Calculated properties

crystal  symmetry  functional  formation energy [eV per atom]
cubic AgCuIrTi  F-43m  r2SCAN+SOC  -0.2
CoPt2NiSi2  R3m  DFT (LDA)  -0.6